DFT results

We ran PBEsol on the neutral Ti vacancy (site 2 of 2) in rhombohedral ordered Hf0.2Ti0.8C (space group R-3m) (40-atom cell) and found that its density of electronic states g(E) within roughly 0.4 eV on either side of the Fermi level is 0.262 states/eV per atom.
When a Mo dopant on a W site in rhombohedral Nb2WCo8Al (space group R3m) (1 in 4) is calculated with PBEsol, the density of electronic states g(E) within roughly 0.4 eV on either side of the Fermi level is 1.403 states/eV per atom, the spin polarization P close to the Fermi level is -4.15 % and the max. atomic spin moment m_s is 0.164 μ_B.
We ran HSE06 on triclinic Sc3Ir6Al2Ga19 (space group P1) (far pair) and found that its density of electronic states g(E) within roughly 0.4 eV on either side of the Fermi level is 0.353 states/eV per atom.
When cubic NbIr7 (space group Fm-3m) is calculated with r²SCAN-L, the density of electronic states g(E) within roughly 0.4 eV on either side of the Fermi level is 0.763 states/eV per atom.
We ran optB86b-vdW on monoclinic Hf4Nb2C3N3 (space group P2/m) and found that its density of electronic states g(E) within roughly 0.4 eV on either side of the Fermi level is 0.280 states/eV per atom.
When an Al dopant on a Ru site in CsCl-type TiRu (1 in 16) is calculated with LDA, the density of electronic states g(E) within roughly 0.4 eV on either side of the Fermi level is 0.394 states/eV per atom.
When monoclinic YRh2NiB (space group P2/m) is calculated with HISS, the density of electronic states g(E) within roughly 0.4 eV on either side of the Fermi level is 0.075 states/eV per atom.
We ran r2SCAN on a vanadium dopant on a Nb site in orthorhombic NbAu (space group Cmme) (1 in 16) and found that its density of electronic states g(E) within roughly 0.4 eV on either side of the Fermi level is 0.621 states/eV per atom.
When a Sb dopant on a Sn site in trigonal In7Sn2 (space group P-31m) (1 in 6) is calculated with r2SCAN, the density of electronic states g(E) within roughly 0.4 eV on either side of the Fermi level is 0.465 states/eV per atom.
When Ta2PdS6 (space group C2/m) is calculated with rVV10, the density of electronic states g(E) within roughly 0.4 eV on either side of the Fermi level is 0.135 states/eV per atom.
We ran HISS on the neutral Ga vacancy (12-fold site) in trigonal Zr3IrGa5 (space group P31m) (27-atom cell) and found that its density of electronic states g(E) within roughly 0.4 eV on either side of the Fermi level is 0.264 states/eV per atom.
When the neutral Zr vacancy (site 2 of 2) in rhombohedral Hf3Zr4N7 (space group R3) (28-atom cell) is calculated with r²SCAN+rVV10, the density of electronic states g(E) within roughly 0.4 eV on either side of the Fermi level is 0.235 states/eV per atom.
When hexagonal Ti4GeN3 (space group P63/mmc) is calculated with MGGAC, the density of electronic states g(E) within roughly 0.4 eV on either side of the Fermi level is 0.456 states/eV per atom.
We ran LDA on a S dopant on a N site (site 6 of 8) in trigonal ZrTa4Nb3N8 (space group P3m1) (12.5% S) and found that its density of electronic states g(E) within roughly 0.4 eV on either side of the Fermi level is 0.361 states/eV per atom.
We ran revTPSS on Br substituting for S in 2H-NbS2 (space group P63/mmc) (25% Br) and found that its density of electronic states g(E) within roughly 0.4 eV on either side of the Fermi level is 0.433 states/eV per atom.
We ran PBEsol on Mn substituting for Pd in PdCu6Zn (space group P-6m2) (1 in 6) and found that its density of electronic states g(E) within roughly 0.4 eV on either side of the Fermi level is 0.341 states/eV per atom, its spin polarization P close to the Fermi level is -3.32 %, its total spin moment per cell is 3.932 μ_B and its max. atomic spin moment m_s is 3.572 μ_B.